Formula	Symmetry	Case	Functional	Remark	Result
Pd5Ag2Cu	I4/mmm	-	PBEsol	-	electrical resistivity at 300 K 4.7 μΩ-cm
CaSnO₃	#148	-3% uniaxial strain along [11-20], other dimensions held	PBEsol	without LO-TO splitting	highest phonon wavenumber at q = 0 (without LO–TO splitting) 626 cm^-1
Zr₂TiSiO₈	#44	-	TM	-	harmonic average of the effective mass of holes over crystal directions 1.780 mₑ
ordered Sc₀.₅Al₀.₅N	#115	at 6 GPa	HSE06	-	calculated direct band gap 4.212 eV